DFT results

Q: What does HSE06 give for La$_2$Cu$_2$O$_2$TeS (P4mm)?
A: The calculated band gap is 2.30 eV.

Task: estimate the r2SCAN result for PdAuSe4 (P2/m).
Answer: volume 22.7 Å³/atom